DFT results

interstitial molecular O2 in low-density amorphous InGaZnO4 (ρ = 5.53 g/cm³), void-adjacent site whose q = 0 configuration is triplet O2 bound end-on to Zn, O–Zn = 2.28 Å, distal O not metal-bound | HSE06 (remark: a learned potential made the glass; not checked against measurements, and a related check on crystals missed; one site in one model) | transition level ε(0/−2) measured down from the CBM 0.46 eV | transition level ε(0/−1) measured down from the CBM 0.79 eV | transition level ε(−1/−2) measured down from the CBM 0.13 eV